Calculated properties

Within PBEsol, tetragonal NpNi₂Ge₂ in No. 123 (uniaxially strained by +0.5% along [001]) (remark: doubtful) is found to have a longitudinal stress in uniaxial tension (+) or compression (−) of 0.533 GPa. Within evGW0@r²SCAN, monoclinic GeAsS₃ in No. 12 (in the unit cell of SiAsS₃) is found to have a photon energy at which the absorption coefficient reaches 10 μm⁻¹ of 2.820 eV, a R at 589 nm of 29.25 %, a real part of the complex refractive index at 589 nm of 3.356, a real part of the complex refractive index at 193 nm of 1.938 and an absorption index k at 193 nm of 1.996. In experiments on GeAsS3 (amorphous), the refractive index is 2.3 (at 632.8 nm, after light exposure, film under 100 nm thick, spectrophotometry). tetragonal CSe₂ in No. 136 (optimized under 4 GPa with P41212 as input) was studied in rVV10, where its average volume per atom equals 23.7 A^3/atom. monoclinic InGa₃P₂Sb₂ in No. 9 was studied in PBEsol, where its formation enthalpy equals -0.14 eV per atom. Within vdW-DF, monoclinic Ir₂Pt₂Cu₃ in No. 12 is found to have an average DOS within approximately ±0.2 eV of the Fermi level of 0.926 states/eV per atom. Within PET-OMat-S (machine-learned potential), CsCl-type PtAl is found to have a bulk modulus B0 of 182 GPa. Y2CoPt in P4/mmm was studied in HSE06, where its elastic stiffness coefficient c13 equals 52.05 GPa, its elastic stiffness coefficient c33 equals 157.9 GPa, its elastic stiffness coefficient c44 equals 40.91 GPa, its largest local magnetic moment (spin contribution) equals 1.661 Bohr magnetons, its polycrystalline Poisson's ratio ν (Hill average) equals 0.281 and its speed of sound (longitudinal, polycrystalline) equals 4.176 km s⁻¹. Within vdW-DF, trigonal NbSnS₂Se₂ in No. 164 (remark: doubtful: it includes the strain energy of another functional's geometry) is found to have a formation enthalpy of -0.63 eV per atom. Zr3ReAl3Si2 in P-62m (+2% uniaxial strain along [0001]) was studied in r2SCAN, where its average volume per atom equals 17.4 A^3/atom. Within PET-OMAD-S (machine-learned potential), monoclinic MgCd₃TeSe₃ in No. 8 is found to have a formation enthalpy of -0.65 eV per atom. powellite (CaMoO₄) ((001) biaxial strain, ε = -2%) was studied in PBEsol, where its lowest zone-centre optic mode frequency (negative when imaginary) equals 94.47 cm⁻¹, its mean electronic dielectric constant ε∞ equals 4.144, its polarization-averaged long-wavelength refractive index equals 2.036 and its birefringence (ne − no) equals 0.024. In experiments on unstrained CaMoO4 (powellite, I41/a), the size of the birefringence is 0.011 (at 589 nm). In experiments on unstrained CaMoO4 (powellite, tetragonal, I41/a), the refractive index is 1.974 (at 589 nm). Within PET-OMat-S (machine-learned potential), Co2Al2Cu3 in I4mm is found to have an average volume per atom of 12.0 A^3/atom. C40 TaSi₂ in No. 181 was studied in SCAN, where its average DOS within approximately ±0.2 eV of the Fermi level equals 0.338 states/eV per atom. orthorhombic AgCNSe in No. 58 (in the unit cell of AgCNS) was studied in HSE06, where its calculated E_gap equals 3.10 eV. Within mBEEF, tetragonal Zr₂CuAu₃ in No. 99 (remark: doubtful: it includes the strain energy of another functional's geometry) is found to have a formation enthalpy of -0.60 eV per atom. orthorhombic Cs₂K₄I₅Br in No. 38 (applied [001]–[010] shear of +5.4%) was studied in r2SCAN, where its me* equals 0.37 m_e. triclinic C₉H₆FNO₃Se in No. 2 (in the unit cell of C₉H₆FNO₃S) was studied in r²SCAN+D3(BJ) (remark: doubtful: two programs disagree under rVV10), where its calculated minimum direct band gap equals 3.171 eV. C3H3N7O3 in P-1 (-0.8% biaxial strain in the (100) plane) was studied in rVV10 (remark: doubtful), where its hole effective mass (harmonic mean over directions) equals 3.633 m_e. Within PET-OMat-S (machine-learned potential), trigonal LaSrZn₂Sn₂ in No. 164 is found to have a bulk modulus B0 of 43 GPa. trigonal MgCd₂HgTe₄ in No. 156 (P3m1 site ordering, fraction of unlike pairs = 40%) was studied in HSE06, where its lattice parameter a equals 4.623 Å, its c lattice constant equals 15.11 Å, its crystal density equals 5.700 g/cm3 and its mean nearest-neighbour (NN) spacing equals 2.825 Å. monoclinic MoSe₂ in No. 12 was studied in MACE-MPA-0 (machine-learned potential) (remark: doubtful: it includes the strain energy of another functional's geometry), where its formation enthalpy equals -0.57 eV per atom. Measurements on MoSe2 (P63/mmc) find a formation enthalpy of -234.4 kJ/mol (298 K, fluorine combustion calorimetry). triclinic NiGeO₂ in No. 1 was studied in SOGGA11-X (remark: doubtful), where its calculated minimum direct band gap equals 4.031 eV. tetragonal TiMoIr₄Ag₂ in No. 115 was studied in SevenNet-0 (machine-learned potential), where its bulk modulus B0 equals 239 GPa. TaCo5Zn4 in P4/mmm was studied in r²SCAN+rVV10, where its average DOS within approximately ±0.2 eV of the Fermi level equals 0.801 states/eV per atom, its electron spin polarization in an energy window around EF equals -36.91 % and its largest local magnetic moment (spin contribution) equals 1.691 Bohr magnetons.